| Compound | System | Theory | Remark | E_TS relative to the separated reactants [eV] | E_TS − E_IS, with the adsorbed state as initial state (IS) [eV] | Inhibitor-induced shift in transition-state energy (inhibited minus uninhibited surface, each at its best site) [eV] | Energy change of reaction from isolated reactants to adsorbed products [eV] | Reaction energy including product desorption, relative to the separated reactants [eV] |
|---|---|---|---|---|---|---|---|---|
| amorphous SiO2 surface bearing 4.1 OH groups per nm² | reaction Mo(CO)6 → Mo(CO)5* + CO at a full inhibitor layer of trimethoxy(propyl)silane (bound by Si(nPr)(OMe)3 + H* → SiC5H13O2* + CH4O; 2.8 per nm²), less one molecule per cell,, 1.45 nm² cell | r2SCAN+rVV10 | not checked against measurements; one patch of a glass that a learned potential made; the slab has a lower form | 0.44 | 1.18 | 0.07 | 0.13 | 0.14 |